DFT results

Q: What does r2SCAN give for a neutral Ba vacancy defect in Ba3Pd4Au4 [I-42m, no. 121] (33-atom supercell)?
A: The density of electronic states g(E) within roughly 0.4 eV on either side of the Fermi level is 0.434 states/eV per atom.

Task: estimate the r²SCAN+SOC result for a neutral Pt-on-Hf antisite in ScHfPtPd [F-43m, no. 216] (32-atom supercell).
Answer: density of electronic states g(E) within roughly 0.4 eV on either side of the Fermi level 0.583 states/eV per atom

Q: What does r2SCAN give for Hf substituting for Zr (next to 3 C and 3 N) in Zr2TiCN2 [P3m1] (1 in 8)?
A: The density of electronic states g(E) within roughly 0.4 eV on either side of the Fermi level is 0.318 states/eV per atom.

Q: What does rVV10 give for Ta4BiS7 [R-3m, no. 166] (large pair separation)?
A: The density of electronic states g(E) within roughly 0.4 eV on either side of the Fermi level is 0.532 states/eV per atom.

Task: estimate the r2SCAN result for a substitutional Li dopant in hcp Co (1-in-36 replacement).
Answer: density of electronic states g(E) within roughly 0.4 eV on either side of the Fermi level 0.848 states/eV per atom, spin polarization near the Fermi level -68.05 %, total spin magnetic moment of the cell 59.44 μ_B and largest single-site spin moment (m_max) 1.828 μ_B

Q: What does HSE06 give for SrPd4In [F-43m, no. 216]?
A: The density of electronic states g(E) within roughly 0.4 eV on either side of the Fermi level is 0.338 states/eV per atom, the Hill shear modulus is 19.02 GPa, the modulus of elasticity (Hill average) is 53.65 GPa, the C11 is 134.0 GPa, the C12 is 83.30 GPa and the C44 is 15.67 GPa.

Task: estimate the PBEsol result for a neutral Mg vacancy defect in MgPt6Bi [P4/mmm, no. 123] (32-atom supercell).
Answer: density of electronic states g(E) within roughly 0.4 eV on either side of the Fermi level 0.585 states/eV per atom

Task: estimate the mBEEF result for TiNbC [R3m, no. 160].
Answer: density of electronic states g(E) within roughly 0.4 eV on either side of the Fermi level 0.678 states/eV per atom

Task: estimate the OFR2 result for a neutral Sn vacancy defect (3-fold site) in Sn4Bi2P [R-3m, no. 166] (28-atom supercell).
Answer: density of electronic states g(E) within roughly 0.4 eV on either side of the Fermi level 0.489 states/eV per atom

Task: estimate the r²SCAN+SOC result for Hf3B2Bi [P63/mmc, no. 194] (remark: doubtful).
Answer: density of electronic states g(E) within roughly 0.4 eV on either side of the Fermi level 0.365 states/eV per atom

Q: What does r2SCAN give for a neutral Rh-on-Ru antisite (site 3 of 3) in Y2Ru3RhSi4 [P-4m2, no. 115] (30-atom supercell)?
A: The density of electronic states g(E) within roughly 0.4 eV on either side of the Fermi level is 0.403 states/eV per atom.

Q: What does BEEF-vdW give for a neutral interstitial N atom in Sc2Ti2Sn2O [I4/mmm, no. 139] (35-atom supercell)?
A: The density of electronic states g(E) within roughly 0.4 eV on either side of the Fermi level is 0.784 states/eV per atom.

Q: What does BEEF-vdW give for Zn-site Al in Cu3Zn [P63/mmc, no. 194] (1-in-6 replacement) (remark: doubtful)?
A: The density of electronic states g(E) within roughly 0.4 eV on either side of the Fermi level is 0.263 states/eV per atom.

Task: estimate the optB88-vdW result for a neutral N interstitial in Mg3Pt12Ag [P4/mmm] (32-atom cell).
Answer: density of electronic states g(E) within roughly 0.4 eV on either side of the Fermi level 0.715 states/eV per atom

Q: What does PBEsol give for ScCu3Ga2 [P63/mmc, no. 194]?
A: The density of electronic states g(E) within roughly 0.4 eV on either side of the Fermi level is 0.377 states/eV per atom, the Hill shear modulus is 54.55 GPa, the modulus of elasticity (Hill average) is 142.2 GPa, the C11 is 208.9 GPa, the C12 is 103.2 GPa and the C13 is 71.63 GPa.

Task: estimate the HISS result for Se-site Sb (site 4 of 4) in TaW3S4Se4 [Cm, no. 8] (1-in-8 replacement).
Answer: density of electronic states g(E) within roughly 0.4 eV on either side of the Fermi level 0.153 states/eV per atom